First-principles data

F-43m SiGe containing 8.7×10²⁰ cm⁻³ of N_Si defects (3.7% of Si sites), ordered alloy, periodic array of neutral dopants, at the undoped r2SCAN lattice; r²SCAN (remark: not checked against measurements); mean linear lattice strain if the cell were freed: -0.524 %; linear lattice strain per dopant density: -6.04 Å³; computed change in the band gap from the dopants' lattice strain alone: -0.024 eV
zinc-blende boron phosphide [F-43m], Mo dopant on a B site, charge +1, 2 unpaired electrons, no free-carrier scattering, 1e20 defects/cm³; PBEsol (partly with r2SCAN force constants) + T-matrix and Boltzmann transport (remark: the same calculation in r2SCAN missed its lab check on dopants that give free carriers; leaves out scattering by the defect's spin or reorientation; from a small supercell, whose images affect the defect strongly); reduction of the lattice thermal conductivity at 300 K: 75 %; added thermal resistivity at 300 K: 6.0 m K/kW
Al(CH3CH(CH2)CH3)2Cp adsorbed on Al-terminated θ-CuAl2(001); r2SCAN+rVV10//rev-vdW-DF2 (remark: the same calculation in rev-vdW-DF2 missed its lab check); formation energy (against Al(CH3CH(CH2)CH3)2Cp(g)): -1.29 eV; formation energy (against Al(s), CH4(g) and H2(g)): 10.98 eV
gaseous Lu(NH2)3; PBE0-D3(BJ); Lu-N distance (centre to ligand): 2.108 Å; intrinsic atomic orbital charge on the central Lu: 1.33 e; Bader charge on the central Lu: 2.12 e
SiH2* on Co(0001); rev-vdW-DF2; shortest bond from adsorbate Si to surface Co: 2.21 Å; shortest bond from adsorbate H to surface Co: 1.57 Å; longest Si-H bond length within the adsorbate: 1.80 Å
Bi2PdO4 [I4cm], r2SCAN structure; LAK + Boltzmann transport with a constant mean free path (remark: the same calculation in r2SCAN missed its lab check; it has a gap, or nearly one, in some functional, so may be no metal); apparent carrier density from the size of the mean Hall coefficient at 295 K: 0.340 ×10²² cm⁻³; Hall mobility at 295 K per nm of mean free path: 2.06 cm²/(V s)
elementary step HCOOH* → COOH* + H* on O-covered Mo(110) with 10.7 preadsorbed O atoms per nm², 1.12 nm² cell; r2SCAN+rVV10//rev-vdW-DF2 (remark: the same calculation in rev-vdW-DF2 missed its lab check on clean surfaces' barriers; the layer has a lower arrangement that the search missed; the barrier may be far too high, as the path may not begin at the reactant's lowest pose; counts from the reactant's rearranged layer; the top may be too high, as its layer is in a higher form than the reactant's); energy of the transition state less that on the clean surface, both relative to the gas: 0.91 eV
IGZO [P2/m], Zn–Zn complex (Zn_Ga–Zn_Ga), Ga and Zn ordered in rows, charge -1, spin 1/2, about Cs symmetry, nucleus: Ga with 5 O at 1.88 to 2.03 Å, 4.0 Å from the atom with the most spin, mean of 2 alike; DD-PBE0 on HSE06 geometries; quadrupole coupling eQVzz/h of ⁶⁹Ga: -3.68 MHz; net spin on the atom (in its Voronoi cell): 0.000 electrons
an isolated pair of neutral Zn and Au atoms, lowest electronic state found, head-on collision, by centre-of-mass energy; scalar-relativistic Hartree-Fock (remark: not checked against measurements); distance of closest approach (at 1000 eV): 0.667 Å; distance of closest approach (at 3000 eV): 0.4926 Å
Si–Ge bond-breaking step for Si(OSiH3)(GeH3)2-GeH3 + OH⁻ in aqueous solution (cluster model of the SiGe underlying the native oxide), 3 further explicit waters, etchant at 1 mol/L, associative path; LC-ωPBE-D3(BJ)/SMD//B3LYP-D4 (remark: this method missed its lab check; rough, as its top isn't a saddle; ωB97M-V's barriers for Ge and SiGe are far above those from measured etch rates); Gibbs energy barrier at 25 °C (largest rise from the reactants or any minimum reached first): 38.4 kJ/mol; log10 of the Eyring rate per bond in s⁻¹ (25 °C, 1 mol/L of etchant): 6.1
NMe3 adsorbed on hydroxylated α-Al2O3(0001), with 15.3 bridging OH per nm², coverage 0.73 per nm², intact; r2SCAN+rVV10 (remark: not checked against measurements); adsorption energy (negative if bound): -0.65 eV
reaction Ni(CO)4* → Ni(CO)3* + CO* on Al/Ni-terminated NiAl(110) precovered with 2.1 C2H5 per nm², 0.94 nm² cell; harmonic transition-state theory on RPBE//rev-vdW-DF2 (remark: an adsorbed state may be short-lived; no saddle was found on the path; may be too fast, as any rise to the separated fragments isn't counted); log10 of the forward rate constant in s⁻¹ (200 °C): 13.0; log10 of the forward rate constant in s⁻¹ (300 °C): 13.1; log10 of the forward rate constant in s⁻¹ (400 °C): 13.1
an isolated pair of neutral Sn and Au atoms, lowest electronic state found, spin-unrestricted; scalar-relativistic LDA (remark: unlike r2SCAN's); net number of unpaired spins (0.6 Å apart): 3; net number of unpaired spins (1.4 Å apart): 1
gas-phase reaction SeH(OH) → Se + H2O; r2SCAN-D4//PBE0-D3(BJ) (remark: not checked against measurements; the products need a change of spin); activation enthalpy at 298 K (one step): 167.2 kJ/mol
surface dissociation step TiHCl* + * → TiCl* + H* on N/Ti-terminated TiN(100); RPBE//rev-vdW-DF2 (remark: this method puts whole depositions too far uphill); reaction energy (each species adsorbed separately): 1.27 eV
amorphous In-Ga-Zn-O (In:Ga:Zn = 1:3:6), O atom (bonded to 1 In, 1 Ga and 1 Zn; 3.95 Å from the defect) at an O vacancy (charge 0; the missing O was bonded to 1 Ga and 2 Zn; nearest metals Zn at 1.6 Å, Ga at 1.6 Å, Zn at 2.2 Å, Zn at 2.6 Å and Ga at 3.3 Å); HSE06 on r2SCAN geometries (remark: such values missed their lab check; a learned potential made the glass); quadrupole coupling C_Q of ¹⁷O: 5.49 MHz